First-principles data

corundum (aluminum(III) oxide), hydrogen at an interstitial site adjacent to a carbon-for-oxygen substitution, in its lowest form at each charge; r2SCAN (remark: not checked against measurements); lowest principal value of the force dipole tensor at defect charge q = -1, Fermi level at the top of the valence band (positive when it dilates the crystal): 6.4 eV; intermediate principal value of the elastic dipole tensor (positive = expansive) for charge state -1, Fermi level at the VBM: 15.1 eV; largest elastic dipole eigenvalue at charge -1, Fermi energy at the valence-band maximum (positive if the lattice expands): 17.4 eV
alpha-quartz silicon(IV) oxide (space group P3₂21), technetium-for-silicon substitution, in its lowest form at each charge; DD-r2SCAN (remark: the supercell may bias an open shell's anisotropy; not checked against measurements); lowest principal value of the force dipole tensor at defect charge q = +1, Fermi level at the top of the valence band (positive when it dilates the crystal): -1.3 eV; intermediate principal value of the elastic dipole tensor (positive = expansive) for charge state +1, Fermi level at the VBM: 1.3 eV; largest elastic dipole eigenvalue at charge +1, Fermi energy at the valence-band maximum (positive if the lattice expands): 2.5 eV
m-hafnium(IV) oxide, indium at an interstitial site, in the lowest form on its migration path; PBEsol (remark: a rival form or path lies close; not checked against measurements); lowest principal value of the force dipole tensor at defect charge q = +3, Fermi level at the top of the valence band (positive when it dilates the crystal): 5.0 eV; intermediate principal value of the elastic dipole tensor (positive = expansive) for charge state +3, Fermi level at the VBM: 18.0 eV; largest elastic dipole eigenvalue at charge +3, Fermi energy at the valence-band maximum (positive if the lattice expands): 28.0 eV
Al (space group Fm-3m), Ta on Al's site next to a vacancy of Al, in the lowest form on its migration path; PBEsol (remark: this method missed its lab check); lowest principal value of the force dipole tensor (positive when it dilates the crystal): -4.2 eV; P_2, elastic dipole tensor eigenvalue with P_1 ≤ P_2 ≤ P_3 (positive for expansion): -2.7 eV; elastic dipole tensor, max. principal value (> 0 for expansion): -2.7 eV
zinc-blende Si₀.₅Ge₀.₅, boron at an interstitial site, an ordered alloy, in its lowest form at each charge; DD-r2SCAN (remark: not checked against measurements); lowest principal value of the force dipole tensor at defect charge q = +1, Fermi level at the top of the valence band (positive when it dilates the crystal): -1.3 eV; intermediate principal value of the elastic dipole tensor (positive = expansive) for charge state +1, Fermi level at the VBM: 0.8 eV; largest elastic dipole eigenvalue at charge +1, Fermi energy at the valence-band maximum (positive if the lattice expands): 0.8 eV
rock-salt magnesium monoxide, boron-for-magnesium substitution, in its lowest form at each charge; r2SCAN (remark: not checked against measurements); lowest principal value of the force dipole tensor at defect charge q = -1, Fermi level at the top of the valence band (positive when it dilates the crystal): 4.8 eV; intermediate principal value of the elastic dipole tensor (positive = expansive) for charge state -1, Fermi level at the VBM: 14.1 eV; largest elastic dipole eigenvalue at charge -1, Fermi energy at the valence-band maximum (positive if the lattice expands): 14.1 eV
diamond (carbon), carbon self-interstitial adjacent to a carbon self-interstitial, in its lowest form at each charge; HSE06; minimum principal component of the elastic dipole tensor for q = 0 (positive = expansive): 24.0 eV; P_2 (q = 0), elastic dipole tensor eigenvalue with P_1 ≤ P_2 ≤ P_3 (positive for expansion): 57.8 eV; elastic dipole tensor, max. principal value (q = 0, > 0 for expansion): 84.6 eV
4H-carborundum, vacancy on the silicon sublattice adjacent to a fluorine-for-carbon substitution, in its lowest form at each charge; DD-r2SCAN (remark: not checked against measurements); lowest principal value of the force dipole tensor at defect charge q = -1, Fermi level at the top of the valence band (positive when it dilates the crystal): 3.8 eV; intermediate principal value of the elastic dipole tensor (positive = expansive) for charge state -1, Fermi level at the VBM: 4.1 eV; largest elastic dipole eigenvalue at charge -1, Fermi energy at the valence-band maximum (positive if the lattice expands): 10.8 eV